[DD-RSH-CAM] MgAl2O4 spinel (Fd-3m), interstitial Ar (remark: this charge state isn't settled): nearest-neighbor Ar-Mg distance (charge state +2) = 2.46 Å, nearest-neighbor Ar-Mg distance (charge state 0) = 2.39 Å, nearest-neighbor Ar-Al distance (charge state -2) = 2.24 Å